First-principles data

When TaTiNb<sub>2</sub>Re<sub>4</sub> (space group P2/m) (superlattice with 1/1 periodicity) is calculated with r²SCAN, the average distance d<sub>avg</sub> from Ti to the 8 nearest atoms is 2.731 angstrom and the average distance d<sub>avg</sub> from Ta to the 8 nearest atoms is 2.754 angstrom.